First-principles data

hydroxylated monoclinic HfO2(-111), with 2.3 terminal OH and 2.3 bridging OH per nm², reaction O-H* + BH3 → O-BH2* + H2 (first ligand exchange), 1.31 nm² cell by r²SCAN+rVV10 => ZPE contribution to the adsorption energy of the intact reactant 0.16 eV
aqueous half-reaction [TeO$_2$(OH)$_4$]²⁻ + 2 H⁺ + 2 e⁻ → [TeO$_3$]²⁻ + 3 H$_2$O by r²SCAN-D4/SMD//B3LYP-D4 with no outer waters (remark: the same calculation in ωB97M-V/SMD missed its lab check; the method's mean absolute error on like measurements is 0.26 V) => standard reduction potential vs. SHE 0.80 V
aqueous [Sn(H$_3$SiO$_4$)(OH)(H$_2$O)$_2$] complex, seesaw, singlet, ligand bound by 1 O, protonated at O ×3; ligand, in any protonation state: silicate by ωB97M-V/SMD//B3LYP-D4 with no outer waters => Wiberg bond index (WBI) for Sn–O(ligand) 0.54, WBO(Sn–OH) 0.57, smallest Sn–O(water) Wiberg bond index (WBI) 0.20, largest Wiberg index between tin and any aqua ligand 0.21
amorphous In-Ga-Zn-O (In:Ga:Zn = 3:1:1), 12 O atoms (those within 4 Å of the defect) at an O vacancy (charge +2; the missing O was bonded to 1 In, 1 Ga and 1 Zn; nearest metals In at 2.1 Å, Ga at 2.1 Å, Zn at 2.4 Å, In at 3.2 Å and Ga at 3.3 Å) by r²SCAN (remark: not checked against measurements; a learned potential made the glass; without the cell's charged background, about 0.2 eV higher per unit of positive charge) => mean O 1s ΔBE (initial state, same atoms, defective minus defect-free) 0.15 eV
bare Ge(100), with buckled dimers (p(2×2)), surface Ge atom (bonded to 3 Ge, and to Ta of the adsorbate; 0.2 Å below the adsorbate-free surface's top heavy atom) beside the adsorbed product of the step Ta(NMe2)5 → Ta(NMe2)4* + NMe2*, coverage 0.78 per nm² by r²SCAN+rVV10 (remark: the product may have lower forms) => shortest Ge–Ge bond 2.50 Å, d$_{max}$(Ge–Ge) 2.62 Å, interatomic distance of the Ge-Ta bond (substrate to adsorbate) 2.78 Å
ZrSiO4 in I41/amd, interstitial Ru by r²SCAN with HSE06 band edges (remark: a lower state may be missing; a charge may not be stable; such peaks were too low in GaN) => luminescence band maximum for radiative capture of a hole by the defect with charge +1 2.29 eV
diamond cubic Si, (N$_\text{Si}$–Al$_\text{Si}$) defect complex, total magnetization (μB): 0 for q = 0, 1 for q = -1 by DD-r²SCAN => mass-weighted atomic displacement between the relaxed 0 and -1 charge states 4.58 amu^½ Å, peak atomic displacement for the 0/-1 charge-state pair 0.59 Å
extra Ir atom in low-density amorphous SiO$_2$, Fermi energy at midgap by r²SCAN+rVV10 on r²SCAN geometries (remark: not checked against measurements; the glass is a bond-switching model) => lowest-energy charge state 0.00 e
alpha-quartz SiO2 in P3221, Al on Si's site next to Ga on Si's site, charge -1, spin 1/2, about C1 symmetry, nucleus: Ga with 4 O at 1.78 to 1.90 Å, part of the defect, 1.9 Å from the atom with the most spin by DD-PBE0 on HSE06 geometries => nuclear quadrupole coupling constant (NQCC) of gallium-69 34.6 MHz, spin-up minus spin-down electron count in the atom's Voronoi cell -0.005 electrons
zinc-blende GaP, (V$_\text{Ga}$–Sn$_\text{Ga}$) defect complex, in the most stable geometry along its diffusion pathway by PBEsol (remark: a rival form or path lies close; not checked against measurements) => defect relaxation volume in charge state -2 at E$_F$ = E$_{VBM}$ -8.6 Å3, defect relaxation volume in charge state -2 at E$_F$ = E$_{CBM}$ -1.8 Å3
ordered Hf$_{0.5}$Zr$_{0.5}$O$_2$ in Pc, (W$_\text{Hf}$–Si$_\text{Hf}$) defect complex, polar orthorhombic phase, Hf and Zr in alternate (001) planes, charge +1, spin 1/2, about C1 symmetry, nucleus: O with 1 W at 1.87 Å and 2 Zr at 2.09 to 2.16 Å, 1.87 Å from the atom with the most spin by PBEsol on HSE06 geometries => Fermi contact hyperfine coupling a$_{iso}$ of ¹⁷O 2.91 MHz, axial component of the ¹⁷O hyperfine tensor, (A∥ − A$_{iso}$)/2 -3.40 MHz, oxygen-17 quadrupole coupling constant (QCC) 2.50 MHz, spin-up minus spin-down electron count in the atom's Voronoi cell 0.018 electrons
bare wurtzite ZnO(10-10), ordered monolayer of the carboxylic acid C19H38O2 (R-COOH → RCOO* + H*, R = octadecyl, H* on a surface anion), 2.98 molecules per nm², 1 per cell by optB88-vdW on rev-vdW-DF2 geometries (remark: not checked against measurements) => SAM formation energy per molecule vs the unfunctionalized surface and gas-phase precursor (negative if exothermic) -4.41 eV
single Ti interstitial in silicon-rich amorphous SiN:H with 13% H content, Fermi energy at midgap by r²SCAN (remark: not checked against measurements; the glass is a bond-switching model; no lower charge was tried) => lowest-energy charge state 0.00 e
HCOOH* → HCO* + OH* on Ru(0001) precovered with 11.8 F atoms/nm², surface cell area 1.02 nm² by RPBE//rev-vdW-DF2 (remark: the barrier may be too high, as the path starts above the reactants' lowest state) => E$_a$ from the adsorbed reactant 2.69 eV, reverse activation energy relative to the separately adsorbed products 0.34 eV, apparent activation barrier, referenced to the gas-phase reactant 2.19 eV, transition-state destabilization relative to the clean surface, both energies referenced to the gas (positive = less stable) 1.81 eV
a-In-Ga-O (cation ratio In:Ga = 2:1), O atom (bonded to 4 In; 3.36 Å from the defect) at interstitial H (charge +1; as a hydroxyl; nearest metals Ga at 2.4 Å, In at 2.6 Å, Ga at 2.7 Å, In at 2.7 Å and Ga at 2.8 Å) by LAK on r²SCAN geometries (remark: such values missed their lab check; a learned potential made the glass) => ¹⁷O NMR quadrupolar coupling parameter C_Q 1.64 MHz
single C atom inserted into amorphous Ti$_{42}$C$_{17}$N$_{41}$, in one cell, at the most stable site, with nearby atoms C 1.32, Ti 2.12, Ti 2.13, Ti 2.14, Ti 2.29 Å away, without zero-point energy by RPBE on rescaled r²SCAN geometries (remark: not checked against measurements; a most stable site has a host atom moved to another place, and a lower one may have been missed; a learned potential made the glass) => E$_s$ at the most stable site per atom (diamond reference) 0.52 eV
a Si vacancy near the interface of nitrided SiO2 on the polar faces of 4H-SiC, 3.8 Å into the 4H-SiC from interface 2, the C face, (000-1), of 4H-SiC against nitrided SiO2, at a site bonded to 4 C by r²SCAN (remark: one site in one model; the defect moves or rebonds away from this site; its rebonding leaves an atom further out short of a bond; the same calculation in HSE06 missed its lab check) => spacing of the (q/q−1) and (q+1/q) charge transition levels, U_eff = ε(q/q−1) − ε(q+1/q), at q = +1 0.92 eV, spacing of the (q/q−1) and (q+1/q) charge transition levels, U_eff = ε(q/q−1) − ε(q+1/q), at q = 0 -0.63 eV
a single V adatom on TiN(111), with a full layer of O in the places of the next N by transition-state theory on rev-vdW-DF2 with r²SCAN+rVV10's prefactor (remark: the same calculation in r2SCAN+rVV10 missed its lab check on barriers; functionals disagree on its spin; an idealized termination) => k$_{hop}$ per path along the easiest direction (T = 25 °C) 2.4e-05 s⁻¹, k$_{hop}$ per path along the easiest direction (T = 100 °C) 0.074 s⁻¹, k$_{hop}$ per path along the easiest direction (T = 250 °C) 700 s⁻¹, k$_{hop}$ per path along the easiest direction (T = 400 °C) 110000 s⁻¹
zinc-blende CdTe in F-43m, interstitial Te, net spin 1 μB at charge +1 and 0 μB at charge 0 by HISS => mass-weighted atomic displacement between the relaxed +1 and 0 charge states 9.78 amu^½ Å, peak atomic displacement for the +1/0 charge-state pair 0.37 Å
wz-GaN:Sr,Ge with 4.17% Sr and 4.17% Ge as percentages of all cation sites, unstressed, disorder represented by a single Ga$_{44}$Sr$_2$Ge$_2$N$_{48}$ quasirandom cell by PBEsol (remark: not checked against measurements) => static dielectric tensor component ε$_{11}$ = ε$_{22}$ at constant strain (3 ∥ c) 10.54, ε$_{33}$^S (static) 11.70
ordered Mg$_{0.5}$Zn$_{0.5}$Se in P-4m2, Pt$_\text{i}$ center, alloy with an ordered atomic arrangement by HSE06 (remark: a lower state may be missing; a charge may not be stable; this method missed its lab check on levels) => 0–0 transition energy for electron capture starting from charge state +1 2.24 eV, reorganization energy for electron capture by the q = +1 defect 0.76 eV, emission peak energy for radiative electron capture in charge state +1 1.48 eV, 300 K emission peak width (FWHM) for capture of a CBM electron by the +1 charge state 0.48 eV
SiHCl$_3$* → SiCl$_3$* + H* on the Ni-terminated (100) surface of δ-Ni$_2$Si (b < a < c setting) with 2.9 PF$_3$/nm² preadsorbed, surface cell area 1.05 nm² by RPBE//rev-vdW-DF2 (remark: the layer rearranges into a higher form than its reference, and a lower one may exist; an adsorbed state may be short-lived; it may split as it lands; the reactant is unbound in this method, so this means little) => E$_a$ from the adsorbed reactant 0.04 eV
3C-SiC, Mo$_\text{Si}$ center, total magnetization (μB): 0 for q = +2, 1 for q = +1 by HISS (remark: such barriers missed their lab check, and real ones can be far lower) => Marcus activation energy for electron capture by the defect in charge state +2 1.95 eV, height of the crossing point above the initial-state minimum in the configuration coordinate diagram, hole capture at q = +1 0.06 eV, Marcus barrier height for hole trapping at the defect with charge +1 0.06 eV
hafnium-doped rutile GeO$_2$ (P42/mnm), 6.25% Ge-site substitution, 2.2×10²¹ cm⁻³, regularly spaced neutral dopants, constrained to the pristine r2SCAN cell, no SO coupling by HSE06 on r²SCAN geometries (remark: not checked against measurements) => impurity scattering potential for electrons (rms matrix element times cell volume) at q = 0.90 Å⁻¹ and 1.89 eV from the conduction band edge 19 eV Å³
SiMe3Cl adsorbed on fluorinated α-Al2O3(1-102), with 8.2 terminal F and 8.2 bridging F per nm², coverage 0.82 per nm², intact by r²SCAN+rVV10 (remark: not checked against measurements; the surface is metastable, as it has a lower form; a bond of the surface opens) => adsorption energy, negative when adsorption is favourable -1.22 eV
bare W(110) surface, C atom (in CH3; bonded to 3 H, and to 3 W of the surface) of the adsorbed product of the step InMe3 → InMe2* + Me*, coverage 0.88 × 10¹⁴ cm⁻² by RPBE ΔSCF on r²SCAN+rVV10 geometries (remark: not checked against measurements; the product may have lower forms) => ΔBE(C 1s) vs. C bonded to 3 H and In in InMe3(g) (adsorbate-free surface work function added) -0.13 eV
zircon-type HfSiO$_4$, (Si$_\text{Hf}$–B$_\text{Si}$) defect complex, charge -1, Cs symmetry, local vibrational mode: the highest of 3, mostly of atoms other than the defect's B, in a phonon gap by HSE06 at r²SCAN's lattice (remark: its lab check passed, but had no case like this) => harmonic vibrational frequency (96-site supercell, single k-point) 865 cm^-1
V_Si + 4H complex near the amorphous SiO$_2$/amorphous InGaZnO$_4$ interface, 1.8 Å deep in a-SiO$_2$, measured from interface 1 by r²SCAN (remark: one site in one model; the same calculation in HSE06 missed its lab check) => +1/0 CTL referenced to the VBM of amorphous InGaZnO$_4$ 0.15 eV
hydroxylated β-Ga2O3(010), with 5.8 terminal OH and 5.8 bridging OH per nm², Ga atom (in C2H5Ga; bonded to C, and to 4 O of the surface) of the adsorbed product of the step O-H* + O-GaEt2* → (O)2GaEt* + C2H6 (earlier: GaEt3 binds at O-H and loses Et as C2H6), coverage 0.73 per nm² by HSE06 ΔSCF on r²SCAN+rVV10 geometries (remark: its lab check passed, but had no case like this; the product may have lower forms) => gallium 2p3/2 core-electron binding energy shift (ΔCEBE) from the same level in the substrate -0.47 eV
MoF$_5$* → MoF$_4$* + F* on Mo(110) precovered with 10.7 NH/nm², surface cell area 1.12 nm² by r²SCAN+rVV10//rev-vdW-DF2 (remark: the same calculation in rev-vdW-DF2 missed its lab check on clean surfaces' barriers; the barrier may be too high, as the path starts above the reactants' lowest state; the saddle has no imaginary mode on a rigid slab; the layer rearranges into a higher form than its reference, and a lower one may exist) => apparent activation barrier, referenced to the gas-phase reactant -2.46 eV, transition-state destabilization relative to the clean surface, both energies referenced to the gas (positive = less stable) 1.98 eV
BAs (F-43m) with Ge on 6.25% of the B sites (2.3×10²¹ cm⁻³), periodic array of neutral dopants, at the undoped r2SCAN lattice, no spin-orbit coupling by LAK on r²SCAN geometries (remark: the same calculation in HSE06 missed its lab check) => optical (conductivity) effective mass of electrons 0.418 m_e, bare free-carrier plasmon energy 2.74 eV
AlH(CH3) adsorbed on Al-terminated θ-CuAl2(001) precovered with 2.2 Me-amd per nm², 1.83 nm² cell, Me-amd: N,N'-dimethylacetamidinate by RPBE//rev-vdW-DF2 (remark: the same calculation in rev-vdW-DF2 missed its lab check on clean surfaces; the layer has a lower arrangement that the search missed; the clean surface's cell may differ in width) => adsorption energy relative to that on the clean surface (positive = destabilized) 0.22 eV